Relaxed structures from a DFT study of the reaction N-SiH(NH2)2* + NH3 → N-Si(NH2)3* + H2 (co-reactant's ligand exchange; following N-H* + SiH2Cl2 → N-SiH2Cl* + HCl and then N-SiH2Cl* + NH3 → N-SiH2(NH2)* + HCl and then N-SiH2(NH2)* + NH3 → N-SiH(NH2)2* + H2; the grafted Si is bonded to one NH of the surface) on β-Si3N4(0001) with 6.0 NH2 and 6.0 NH per nm²

They can include metastable forms, forms that only their symmetry keeps from distorting, and reference structures, such as a clean host or a free molecule. Many lattices were held, and may come from another functional. Learned potentials proposed many of the starting structures, and made any amorphous part.

A slab (50 H, 72 N and 46 Si atoms), relaxed in r2SCAN+rVV10 with the first 60 atoms held:
168
Lattice="13.1581 0 0 -6.5791 11.3953 0 0 0 27.5" pbc="T T F"
H 10.907 0.976 6
H 6.859 1.361 6
H 1.971 1.461 6
H 4.328 4.775 6
H 0.28 5.159 6
H 8.55 5.26 6
H -2.251 8.573 6
H 6.859 8.958 6
H 1.971 9.058 6
H 4.546 1.866 6.36
H -0.657 2.727 6.36
H 9.268 3.005 6.359
H -2.033 5.664 6.36
H 5.922 6.525 6.36
H 2.69 6.803 6.359
H 4.546 9.463 6.36
H -0.657 10.323 6.36
H -3.89 10.602 6.359
N 8.772 0 7.197
Si 10.487 0.212 7.197
Si 7.731 1.378 7.197
Si 1.52 2.207 7.197
N -0.203 2.392 7.197
N 4.609 2.426 7.197
N 8.752 2.779 7.197
N 2.193 3.798 7.197
Si 3.908 4.011 7.197
Si 1.152 5.177 7.197
Si 8.099 6.006 7.197
N -1.97 6.225 7.197
N 6.376 6.19 7.197
N 2.173 6.577 7.197
N -4.386 7.597 7.197
Si -2.672 7.809 7.197
Si 7.731 8.975 7.197
Si 1.52 9.804 7.197
N -0.203 9.989 7.197
N 4.609 10.023 7.197
N -4.406 10.375 7.197
N 4.386 0 8.649
N 10.985 1.02 8.649
N 1.97 1.372 8.649
N 6.782 1.406 8.649
Si 5.059 1.591 8.649
Si -1.152 2.42 8.649
Si 9.251 3.586 8.649
N -2.193 3.798 8.649
N 4.406 4.818 8.649
N 0.203 5.205 8.649
N 8.549 5.171 8.649
Si -1.52 5.39 8.649
Si 5.427 6.218 8.649
Si 2.672 7.384 8.649
N 4.386 7.597 8.649
N -2.173 8.617 8.649
N 1.97 8.969 8.649
N 6.782 9.003 8.649
Si 5.059 9.188 8.649
Si -1.152 10.017 8.649
Si -3.908 11.183 8.649
Si 10.492 0.2 10.103
Si 7.739 1.388 10.1
Si 1.505 2.208 10.102
N -0.22 2.39 10.096
N 4.616 2.414 10.093
N 8.761 2.79 10.093
N 2.193 3.799 10.131
Si 3.914 3.998 10.101
Si 1.16 5.189 10.101
Si 8.086 6.007 10.101
N -1.961 6.211 10.095
N 6.36 6.19 10.095
N 2.182 6.591 10.094
N -4.385 7.597 10.131
Si -2.663 7.797 10.102
Si 7.739 8.986 10.1
Si 1.505 9.802 10.106
N -0.219 9.99 10.092
N 4.618 10.009 10.096
N -4.401 10.39 10.094
N 2.193 11.392 10.129
N 4.382 0.005 11.638
N 10.99 0.998 11.559
N 1.948 1.376 11.556
N 6.795 1.422 11.552
Si 5.077 1.59 11.554
Si -1.163 2.403 11.56
Si 9.247 3.6 11.553
N -2.192 3.795 11.648
N 4.413 4.799 11.556
N 0.216 5.218 11.556
N 8.535 5.175 11.553
Si -1.504 5.382 11.556
Si 5.417 6.205 11.556
Si 2.668 7.402 11.554
N -2.165 8.601 11.555
N 1.94 8.969 11.566
N 6.798 9.014 11.556
Si 5.078 9.184 11.556
Si -1.167 10.013 11.55
Si -3.913 11.201 11.553
N 4.387 7.598 11.651
N -0.16 2.411 12.945
N 4.574 2.453 12.94
N 8.75 2.726 12.933
N -2.014 6.247 12.938
N 6.428 6.223 12.935
N 2.196 6.503 12.935
N -0.169 10.044 12.929
N 4.572 10.055 12.939
N -4.397 10.321 12.935
Si 10.47 0.227 13.024
Si 7.721 1.363 13.016
Si 1.537 2.203 13.022
Si 3.902 4.019 13.019
Si 1.147 5.151 13.015
Si 8.122 6.007 13.016
Si -2.673 7.823 13.017
Si 7.735 8.957 13.012
Si 1.52 9.815 13.033
N 2.196 3.792 13.182
N -4.378 7.595 13.182
N 2.19 11.394 13.165
H 4.171 1.819 13.631
H 9.509 2.681 13.614
H -0.499 3.089 13.628
H -2.442 5.616 13.617
H 2.983 6.401 13.582
H 6.086 6.895 13.622
H -3.637 10.276 13.615
H -0.512 10.72 13.612
H 4.226 9.424 13.658
H 1.827 7.91 14.21
N 10.875 1.11 14.446
N 6.748 1.293 14.441
N 2.106 1.373 14.426
N 4.336 4.939 14.412
N 0.147 5.091 14.424
N 8.68 5.173 14.424
N -2.223 8.722 14.424
N 1.93 8.905 14.427
N 6.738 8.906 14.431
H -0.529 5.834 14.547
H -1.237 8.927 14.536
H 6.109 9.692 14.541
H 1.796 0.421 14.564
H 6.112 2.06 14.61
H 8.367 4.22 14.551
H 5.311 5.149 14.568
H 11.826 1.37 14.659
H 10.292 0.955 15.257
H 7.298 1.062 15.261
H 2.061 1.91 15.282
H 3.849 4.722 15.27
H 0.65 4.892 15.279
H 8.602 5.706 15.28
H -2.629 8.377 15.285
H 7.276 8.759 15.278
Si 2.436 9.184 16.032
H 4.474 10.378 16.128
H 4.748 8.748 16.192
N 4.087 9.484 16.402
H 0.667 10.694 16.406
H 1.264 7.193 16.603
N 1.664 10.636 16.575
N 2.128 7.674 16.806
H 1.857 10.921 17.526
H 2.382 7.556 17.776

A slab (50 H, 72 N and 46 Si atoms), relaxed in r2SCAN+rVV10 with the first 60 atoms held:
168
Lattice="13.1581 0 0 -6.5791 11.3953 0 0 0 27.5" pbc="T T F"
H 10.907 0.976 6
H 6.859 1.361 6
H 1.971 1.461 6
H 4.328 4.775 6
H 0.28 5.159 6
H 8.55 5.26 6
H -2.251 8.573 6
H 6.859 8.958 6
H 1.971 9.058 6
H 4.546 1.866 6.36
H -0.657 2.727 6.36
H 9.268 3.005 6.359
H -2.033 5.664 6.36
H 5.922 6.525 6.36
H 2.69 6.803 6.359
H 4.546 9.463 6.36
H -0.657 10.323 6.36
H -3.89 10.602 6.359
N 8.772 0 7.197
Si 10.487 0.212 7.197
Si 7.731 1.378 7.197
Si 1.52 2.207 7.197
N -0.203 2.392 7.197
N 4.609 2.426 7.197
N 8.752 2.779 7.197
N 2.193 3.798 7.197
Si 3.908 4.011 7.197
Si 1.152 5.177 7.197
Si 8.099 6.006 7.197
N -1.97 6.225 7.197
N 6.376 6.19 7.197
N 2.173 6.577 7.197
N -4.386 7.597 7.197
Si -2.672 7.809 7.197
Si 7.731 8.975 7.197
Si 1.52 9.804 7.197
N -0.203 9.989 7.197
N 4.609 10.023 7.197
N -4.406 10.375 7.197
N 4.386 0 8.649
N 10.985 1.02 8.649
N 1.97 1.372 8.649
N 6.782 1.406 8.649
Si 5.059 1.591 8.649
Si -1.152 2.42 8.649
Si 9.251 3.586 8.649
N -2.193 3.798 8.649
N 4.406 4.818 8.649
N 0.203 5.205 8.649
N 8.549 5.171 8.649
Si -1.52 5.39 8.649
Si 5.427 6.218 8.649
Si 2.672 7.384 8.649
N 4.386 7.597 8.649
N -2.173 8.617 8.649
N 1.97 8.969 8.649
N 6.782 9.003 8.649
Si 5.059 9.188 8.649
Si -1.152 10.017 8.649
Si -3.908 11.183 8.649
N 8.773 -0.001 10.134
Si 10.493 0.201 10.104
Si 7.74 1.389 10.102
Si 1.504 2.209 10.101
N -0.221 2.391 10.095
N 4.621 2.415 10.094
N 8.76 2.792 10.095
N 2.194 3.799 10.132
Si 3.915 3.998 10.102
Si 1.159 5.189 10.101
Si 8.085 6.004 10.104
N -1.963 6.211 10.094
N 6.36 6.19 10.096
N 2.18 6.591 10.093
N -4.386 7.595 10.134
Si -2.664 7.797 10.101
Si 7.739 8.985 10.1
Si 1.506 9.803 10.107
N -0.218 9.988 10.089
N 4.619 10.01 10.096
N -4.401 10.388 10.091
Si -1.166 10.011 11.545
Si -3.908 11.204 11.545
N 4.385 0.005 11.628
N 10.992 0.996 11.562
N 1.947 1.375 11.554
N 6.801 1.421 11.559
Si 5.082 1.586 11.552
Si -1.165 2.406 11.558
Si 9.244 3.597 11.561
N 10.963 3.797 11.646
N 4.417 4.797 11.559
N 0.213 5.215 11.554
N 8.524 5.171 11.562
Si -1.506 5.382 11.554
Si 5.414 6.206 11.556
Si 2.665 7.404 11.553
N 4.386 7.596 11.646
N -2.167 8.6 11.554
N 1.944 8.973 11.567
N 6.798 9.016 11.557
Si 5.076 9.181 11.552
N -0.156 2.433 12.937
N 4.56 2.441 12.935
N 8.765 2.71 12.941
N -2.026 6.247 12.934
N 6.419 6.227 12.941
N 2.193 6.493 12.917
N -0.169 10.044 12.919
N 4.565 10.042 12.935
N -4.384 10.324 12.927
Si 10.482 0.223 13.032
Si 7.73 1.35 13.024
Si 1.536 2.205 13.019
Si 3.899 4.014 13.015
Si 1.146 5.147 13.014
Si 8.115 6.01 13.024
Si -2.679 7.825 13.017
Si 7.739 8.971 13.009
Si 1.518 9.807 13.044
N 2.198 3.79 13.181
N -4.387 7.6 13.188
N 2.199 11.381 13.197
H 4.135 1.807 13.612
H 9.523 2.655 13.624
H -0.488 3.115 13.621
H -2.451 5.615 13.615
H 2.927 6.483 13.624
H 6.058 6.875 13.639
H -3.623 10.275 13.605
H -0.517 10.702 13.616
H 4.272 9.402 13.666
H 1.432 7.931 14.211
N 10.938 1.109 14.438
N 6.72 1.293 14.425
N 2.095 1.369 14.424
N 4.369 4.88 14.448
N 0.147 5.108 14.423
N 8.671 5.173 14.426
N -2.229 8.725 14.422
N 1.803 8.858 14.444
H 1.796 0.411 14.542
H 11.916 1.367 14.494
H 6.048 2.04 14.541
H 8.39 4.209 14.542
H -0.542 5.847 14.488
H -1.247 8.94 14.545
N 6.763 8.991 14.45
H 5.369 5.008 14.555
H 6.218 9.841 14.56
H 10.648 0.604 15.272
H 7.213 1.1 15.287
H 1.995 1.896 15.282
H 3.977 4.459 15.284
H 0.683 5.058 15.283
H 8.602 5.692 15.292
H -2.648 8.392 15.281
H 7.328 8.839 15.279
H 5.038 8.258 15.436
H 4.18 6.859 15.582
N 4.213 7.837 15.855
Si 2.714 8.66 15.878
N 3.096 10.257 16.422
H 2.337 10.925 16.405
N 1.734 7.598 16.821
H 0.742 7.773 16.887
H 3.594 10.334 17.299
H 2.093 7.25 17.697

A slab (50 H, 72 N and 46 Si atoms), relaxed in r2SCAN+rVV10 with the first 60 atoms held:
168
Lattice="13.1581 0 0 -6.5791 11.3953 0 0 0 27.5" pbc="T T F"
H 10.907 0.976 6
H 6.859 1.361 6
H 1.971 1.461 6
H 4.328 4.775 6
H 0.28 5.159 6
H 8.55 5.26 6
H -2.251 8.573 6
H 6.859 8.958 6
H 1.971 9.058 6
H 4.546 1.866 6.36
H -0.657 2.727 6.36
H 9.268 3.005 6.359
H -2.033 5.664 6.36
H 5.922 6.525 6.36
H 2.69 6.803 6.359
H 4.546 9.463 6.36
H -0.657 10.323 6.36
H -3.89 10.602 6.359
N 8.772 0 7.197
Si 10.487 0.212 7.197
Si 7.731 1.378 7.197
Si 1.52 2.207 7.197
N -0.203 2.392 7.197
N 4.609 2.426 7.197
N 8.752 2.779 7.197
N 2.193 3.798 7.197
Si 3.908 4.011 7.197
Si 1.152 5.177 7.197
Si 8.099 6.006 7.197
N -1.97 6.225 7.197
N 6.376 6.19 7.197
N 2.173 6.577 7.197
N -4.386 7.597 7.197
Si -2.672 7.809 7.197
Si 7.731 8.975 7.197
Si 1.52 9.804 7.197
N -0.203 9.989 7.197
N 4.609 10.023 7.197
N -4.406 10.375 7.197
N 4.386 0 8.649
N 10.985 1.02 8.649
N 1.97 1.372 8.649
N 6.782 1.406 8.649
Si 5.059 1.591 8.649
Si -1.152 2.42 8.649
Si 9.251 3.586 8.649
N -2.193 3.798 8.649
N 4.406 4.818 8.649
N 0.203 5.205 8.649
N 8.549 5.171 8.649
Si -1.52 5.39 8.649
Si 5.427 6.218 8.649
Si 2.672 7.384 8.649
N 4.386 7.597 8.649
N -2.173 8.617 8.649
N 1.97 8.969 8.649
N 6.782 9.003 8.649
Si 5.059 9.188 8.649
Si -1.152 10.017 8.649
Si -3.908 11.183 8.649
Si 10.493 0.201 10.104
Si 7.738 1.386 10.103
Si 1.504 2.207 10.103
N -0.221 2.392 10.096
N 4.619 2.413 10.096
N 8.759 2.79 10.093
N 2.193 3.797 10.131
Si 3.915 3.997 10.102
Si 1.16 5.188 10.101
Si 8.085 6.009 10.1
N -1.962 6.211 10.094
N 6.36 6.19 10.094
N 2.182 6.589 10.093
N -4.385 7.598 10.132
Si -2.664 7.798 10.101
Si 7.739 8.988 10.101
Si 1.506 9.802 10.104
N -0.219 9.989 10.092
N 4.62 10.01 10.095
N -4.399 10.389 10.094
N 2.194 11.393 10.131
Si 9.241 3.603 11.549
N 4.385 0.003 11.643
N 10.99 1 11.559
N 1.947 1.372 11.557
N 6.799 1.417 11.557
Si 5.082 1.588 11.559
Si -1.166 2.406 11.559
N 4.413 4.8 11.557
N 0.214 5.216 11.554
N 8.532 5.178 11.554
Si -1.506 5.384 11.554
Si 5.417 6.207 11.555
Si 2.669 7.402 11.552
N 4.388 7.598 11.648
N -2.167 8.601 11.554
N 1.946 8.969 11.559
N 6.798 9.013 11.557
Si 5.077 9.185 11.555
Si -1.163 10.01 11.552
Si -3.91 11.198 11.554
N 10.961 3.797 11.651
N -0.159 2.431 12.943
N 4.575 2.452 12.943
N 8.731 2.732 12.928
N -2.02 6.249 12.934
N 6.421 6.221 12.939
N 2.195 6.499 12.926
N -0.16 10.03 12.928
N 4.574 10.056 12.934
N -4.397 10.319 12.936
Si 10.473 0.225 13.029
Si 7.717 1.355 13.03
Si 1.536 2.202 13.021
Si 3.899 4.018 13.016
Si 1.147 5.15 13.012
Si 8.116 6.009 13.016
Si -2.678 7.825 13.016
Si 7.728 8.961 13.017
Si 1.533 9.808 13.031
N 2.196 3.789 13.179
N -4.383 7.596 13.184
N 2.195 11.393 13.175
H 4.169 1.818 13.632
H -0.468 3.153 13.599
H -2.428 5.616 13.622
H 2.972 6.417 13.586
H 6.086 6.906 13.619
H -3.641 10.277 13.621
H -0.506 10.702 13.614
H 9.44 2.796 13.651
H 4.232 9.43 13.661
H 1.758 7.914 14.248
N 2.096 1.369 14.427
N 4.33 4.929 14.431
N 0.144 5.096 14.419
N 8.662 5.171 14.431
N -2.222 8.718 14.426
N 1.967 8.9 14.414
N 6.73 8.903 14.432
N 10.962 0.994 14.49
N 6.766 1.276 14.452
H 11.848 1.48 14.514
H 5.315 5.137 14.54
H -0.508 5.863 14.53
H -1.231 8.896 14.534
H 1.776 0.417 14.551
H 8.267 4.254 14.595
H 6.095 9.681 14.566
H 6.095 1.991 14.684
H 10.27 1.416 15.092
H 7.173 0.8 15.251
H 1.997 1.901 15.283
H 3.949 4.533 15.282
H 0.661 4.952 15.278
H 8.619 5.734 15.271
H -2.62 8.352 15.282
H 7.254 8.718 15.279
H 4.175 10.775 15.904
Si 2.337 9.251 16.047
H 2.692 6.934 16.363
N 3.869 9.939 16.401
H 4.637 9.288 16.487
H 0.234 10.223 16.559
N 1.222 10.428 16.638
N 2.213 7.705 16.815
H 1.42 10.849 17.535
H 2.375 7.658 17.811

A slab (50 H, 72 N and 46 Si atoms), relaxed in r2SCAN+rVV10 with the first 60 atoms held:
168
Lattice="13.1581 0 0 -6.5791 11.3953 0 0 0 27.5" pbc="T T F"
H 10.907 0.976 6
H 6.859 1.361 6
H 1.971 1.461 6
H 4.328 4.775 6
H 0.28 5.159 6
H 8.55 5.26 6
H -2.251 8.573 6
H 6.859 8.958 6
H 1.971 9.058 6
H 4.546 1.866 6.36
H -0.657 2.727 6.36
H 9.268 3.005 6.359
H -2.033 5.664 6.36
H 5.922 6.525 6.36
H 2.69 6.803 6.359
H 4.546 9.463 6.36
H -0.657 10.323 6.36
H -3.89 10.602 6.359
N 8.772 0 7.197
Si 10.487 0.212 7.197
Si 7.731 1.378 7.197
Si 1.52 2.207 7.197
N -0.203 2.392 7.197
N 4.609 2.426 7.197
N 8.752 2.779 7.197
N 2.193 3.798 7.197
Si 3.908 4.011 7.197
Si 1.152 5.177 7.197
Si 8.099 6.006 7.197
N -1.97 6.225 7.197
N 6.376 6.19 7.197
N 2.173 6.577 7.197
N -4.386 7.597 7.197
Si -2.672 7.809 7.197
Si 7.731 8.975 7.197
Si 1.52 9.804 7.197
N -0.203 9.989 7.197
N 4.609 10.023 7.197
N -4.406 10.375 7.197
N 4.386 0 8.649
N 10.985 1.02 8.649
N 1.97 1.372 8.649
N 6.782 1.406 8.649
Si 5.059 1.591 8.649
Si -1.152 2.42 8.649
Si 9.251 3.586 8.649
N -2.193 3.798 8.649
N 4.406 4.818 8.649
N 0.203 5.205 8.649
N 8.549 5.171 8.649
Si -1.52 5.39 8.649
Si 5.427 6.218 8.649
Si 2.672 7.384 8.649
N 4.386 7.597 8.649
N -2.173 8.617 8.649
N 1.97 8.969 8.649
N 6.782 9.003 8.649
Si 5.059 9.188 8.649
Si -1.152 10.017 8.649
Si -3.908 11.183 8.649
Si 10.492 0.2 10.103
Si 7.739 1.388 10.1
Si 1.505 2.208 10.102
N -0.22 2.39 10.096
N 4.616 2.414 10.093
N 8.761 2.79 10.092
N 2.193 3.799 10.131
Si 3.914 3.998 10.101
Si 1.16 5.189 10.101
Si 8.086 6.007 10.101
N -1.961 6.211 10.095
N 6.361 6.19 10.095
N 2.182 6.59 10.094
N -4.385 7.597 10.131
Si -2.663 7.797 10.102
Si 7.739 8.987 10.1
Si 1.505 9.802 10.106
N -0.219 9.99 10.092
N 4.618 10.009 10.096
N -4.401 10.39 10.094
N 2.193 11.392 10.13
N 4.382 0.005 11.639
N 10.99 0.999 11.558
N 1.949 1.376 11.556
N 6.795 1.422 11.552
Si 5.077 1.59 11.554
Si -1.163 2.403 11.56
Si 9.247 3.6 11.553
N -2.192 3.795 11.648
N 4.413 4.799 11.556
N 0.216 5.218 11.556
N 8.535 5.175 11.553
Si -1.504 5.382 11.555
Si 5.417 6.204 11.556
Si 2.668 7.401 11.554
N -2.164 8.601 11.555
N 1.941 8.969 11.566
N 6.798 9.014 11.556
Si 5.078 9.184 11.556
Si -1.167 10.013 11.55
Si -3.912 11.201 11.553
N 4.388 7.598 11.651
N -0.16 2.411 12.944
N 4.574 2.453 12.94
N 8.75 2.727 12.933
N -2.014 6.247 12.938
N 6.429 6.221 12.934
N 2.196 6.503 12.935
N -0.169 10.044 12.929
N 4.572 10.055 12.939
N -4.397 10.321 12.935
Si 10.47 0.227 13.024
Si 7.721 1.363 13.016
Si 1.536 2.203 13.023
Si 3.902 4.019 13.02
Si 1.147 5.151 13.015
Si 8.122 6.007 13.016
Si -2.673 7.823 13.017
Si 7.735 8.957 13.012
Si 1.521 9.815 13.032
N 8.77 0 13.165
N 2.196 3.792 13.182
N -4.378 7.595 13.181
H 4.173 1.818 13.631
H 9.508 2.684 13.614
H -0.501 3.087 13.629
H -2.442 5.616 13.616
H 2.983 6.403 13.582
H 6.085 6.891 13.623
H -3.638 10.278 13.616
H -0.512 10.719 13.612
H 4.226 9.423 13.657
H 1.827 7.91 14.209
N 10.878 1.111 14.445
N 6.748 1.295 14.441
N 2.102 1.372 14.427
N 4.337 4.938 14.413
N 0.147 5.093 14.424
N 8.681 5.173 14.424
N -2.222 8.72 14.425
N 1.933 8.905 14.426
N 6.739 8.906 14.431
H -0.531 5.834 14.544
H -1.236 8.923 14.54
H 6.108 9.69 14.542
H 1.787 0.422 14.568
H 6.113 2.064 14.61
H 8.363 4.221 14.551
H 5.312 5.144 14.573
H 11.831 1.361 14.659
H 10.298 0.947 15.257
H 7.298 1.064 15.262
H 2.061 1.911 15.282
H 3.844 4.724 15.269
H 0.65 4.9 15.28
H 8.601 5.706 15.28
H -2.631 8.374 15.284
H 7.275 8.756 15.278
Si 2.432 9.179 16.033
H 4.477 10.366 16.148
H 4.74 8.734 16.213
N 4.081 9.475 16.415
H 0.661 10.691 16.394
H 1.249 7.194 16.603
N 1.655 10.629 16.575
N 2.119 7.666 16.801
H 1.839 10.91 17.53
H 2.381 7.54 17.767

A slab (50 H, 72 N and 46 Si atoms), relaxed in r2SCAN+rVV10 with the first 60 atoms held:
168
Lattice="13.1581 0 0 -6.5791 11.3953 0 0 0 27.5" pbc="T T F"
H 10.907 0.976 6
H 6.859 1.361 6
H 1.971 1.461 6
H 4.328 4.775 6
H 0.28 5.159 6
H 8.55 5.26 6
H -2.251 8.573 6
H 6.859 8.958 6
H 1.971 9.058 6
H 4.546 1.866 6.36
H -0.657 2.727 6.36
H 9.268 3.005 6.359
H -2.033 5.664 6.36
H 5.922 6.525 6.36
H 2.69 6.803 6.359
H 4.546 9.463 6.36
H -0.657 10.323 6.36
H -3.89 10.602 6.359
N 8.772 0 7.197
Si 10.487 0.212 7.197
Si 7.731 1.378 7.197
Si 1.52 2.207 7.197
N -0.203 2.392 7.197
N 4.609 2.426 7.197
N 8.752 2.779 7.197
N 2.193 3.798 7.197
Si 3.908 4.011 7.197
Si 1.152 5.177 7.197
Si 8.099 6.006 7.197
N -1.97 6.225 7.197
N 6.376 6.19 7.197
N 2.173 6.577 7.197
N -4.386 7.597 7.197
Si -2.672 7.809 7.197
Si 7.731 8.975 7.197
Si 1.52 9.804 7.197
N -0.203 9.989 7.197
N 4.609 10.023 7.197
N -4.406 10.375 7.197
N 4.386 0 8.649
N 10.985 1.02 8.649
N 1.97 1.372 8.649
N 6.782 1.406 8.649
Si 5.059 1.591 8.649
Si -1.152 2.42 8.649
Si 9.251 3.586 8.649
N -2.193 3.798 8.649
N 4.406 4.818 8.649
N 0.203 5.205 8.649
N 8.549 5.171 8.649
Si -1.52 5.39 8.649
Si 5.427 6.218 8.649
Si 2.672 7.384 8.649
N 4.386 7.597 8.649
N -2.173 8.617 8.649
N 1.97 8.969 8.649
N 6.782 9.003 8.649
Si 5.059 9.188 8.649
Si -1.152 10.017 8.649
Si -3.908 11.183 8.649
Si 10.493 0.2 10.102
Si 7.738 1.386 10.102
Si 1.504 2.207 10.102
N -0.221 2.393 10.096
N 4.617 2.412 10.095
N 8.76 2.79 10.092
N 2.192 3.798 10.132
Si 3.914 3.997 10.101
Si 1.16 5.189 10.101
Si 8.086 6.01 10.099
N -1.962 6.212 10.094
N 6.361 6.19 10.093
N 2.183 6.59 10.094
N -4.385 7.599 10.13
Si -2.664 7.799 10.101
Si 7.738 8.988 10.103
Si 1.505 9.802 10.105
N -0.219 9.989 10.093
N 4.619 10.01 10.096
N -4.399 10.39 10.095
N 2.194 11.392 10.13
Si 9.243 3.605 11.547
N 4.383 0.002 11.645
N 10.989 1.002 11.557
N 1.947 1.374 11.557
N 6.798 1.419 11.555
Si 5.08 1.587 11.557
Si -1.166 2.406 11.557
N 4.413 4.799 11.555
N 0.215 5.221 11.556
N 8.536 5.181 11.551
Si -1.506 5.386 11.555
Si 5.417 6.206 11.554
Si 2.671 7.402 11.553
N 4.389 7.598 11.647
N -2.166 8.601 11.555
N 1.944 8.969 11.563
N 6.797 9.014 11.558
Si 5.078 9.186 11.557
Si -1.164 10.01 11.553
Si -3.913 11.198 11.557
N 10.963 3.798 11.652
N -0.159 2.433 12.942
N 4.572 2.451 12.941
N 8.728 2.738 12.926
N 6.421 6.214 12.937
N -2.02 6.25 12.937
N 2.202 6.503 12.933
N -0.161 10.034 12.931
N 4.572 10.058 12.934
N -4.407 10.322 12.94
Si 10.47 0.225 13.024
Si 7.715 1.361 13.03
Si 1.537 2.205 13.02
Si 3.902 4.018 13.015
Si 1.151 5.155 13.012
Si 8.116 6.01 13.012
Si -2.683 7.826 13.015
Si 7.719 8.962 13.027
Si 1.532 9.811 13.033
N 8.771 0.003 13.173
N 2.197 3.793 13.18
N -4.385 7.597 13.182
H 4.165 1.817 13.63
H -0.469 3.153 13.597
H -2.438 5.615 13.618
H 2.988 6.4 13.58
H 6.092 6.909 13.61
H -3.655 10.287 13.629
H -0.506 10.716 13.607
H 9.424 2.82 13.659
H 4.241 9.432 13.667
H 1.881 7.918 14.24
N 2.095 1.372 14.428
N 4.335 4.931 14.423
N 0.143 5.097 14.418
N 8.663 5.172 14.431
N -2.222 8.722 14.421
N 1.983 8.918 14.422
N 6.731 8.859 14.434
N 10.969 0.986 14.489
N 6.765 1.289 14.451
H 11.867 1.453 14.494
H 5.317 5.145 14.541
H -0.518 5.855 14.526
H -1.229 8.901 14.52
H 1.762 0.425 14.56
H 8.248 4.266 14.605
H 6.085 1.997 14.677
H 6.032 9.554 14.654
H 10.286 1.463 15.059
H 7.145 0.789 15.249
H 2.011 1.91 15.281
H 3.928 4.578 15.28
H 0.657 4.935 15.275
H 8.624 5.745 15.265
H -2.627 8.379 15.283
H 7.202 8.538 15.269
H 4.145 10.77 15.786
Si 2.291 9.279 16.065
N 3.85 9.941 16.3
H 0.077 10.121 16.316
N 1.028 10.356 16.57
H 3.053 7.189 16.878
N 2.32 7.864 17.049
H 4.223 9.941 17.238
H 1.455 7.393 17.272
H 1.049 10.703 17.519
